## tetragonal PbTiO3 (P4mm), +1% biaxial strain in the (001) plane
PBEsol on HSE06 bands + spin-orbit coupling results
isotropically averaged hole mobility (T = 300 K): 82.28 cm2/V·s
μh (strain-plane average, 300 K): 102.7 cm2/V·s
μh,⊥ (⊥ to strained plane, T = 300 K): 41.40 cm2/V·s